Calculated properties

Calculations on a surface S atom (bonded to H, and to 2 O of the adsorbate; 0.9 Å above the adsorbate-free surface's top heavy atom) beside reacted O3 (split into HO2 (with H from the slab, on S) and HOS (with SH from the slab, on Zn)) on zinc-blende ZnS(110), with one H2S for each top Zn, a third of them split into SH and H (coverage 0.82 per nm²) with HSE06 ΔSCF on r2SCAN+rVV10 geometries (remark: its lab check passed, but had no case like this; the surface is metastable, as it has a lower form; other products may be lower; less sure, as electrons probably drifted into a level that the hole pulls down) yield an EB(S 2p3/2) (adsorbate-free surface E_vac = 0, calibrated to one experimental line) of 172.57 eV and a ΔBE(S 2p3/2) vs. the substrate peak of 6.21 eV.